DFT results

Compound; Symmetry; Case; Method; Result
Hf1 N2 Zr1; #51; -; DFT-r2SCAN; formation enthalpy -1.95 eV per atom
Al1 Ga1 Sb2; #160; (11-20) surface, 4.3 Å film; PET-OMat-S (machine-learned potential); surface energy per unit area 0.42 J/m^2
Mo2 W1; #139; (001) surface, 4.7 Å film; DFT-PBEsol; electron work function 4.16 eV
N3 Sc2 Y1; #63; (001) surface, 9.3 Å film; B3LYP; E_vac − E_VBM 3.94 eV